First-principles data

1. Ni₃ZnO₄ (I4/mmm, #139), (1 0 0) slab, slab: large: learned potential, on a structure that it relaxed and DFT didn't OH adsorption energy E_ads by machine-learned force field (MLFF-optimised geometry, not re-optimised with DFT) 1.66 eV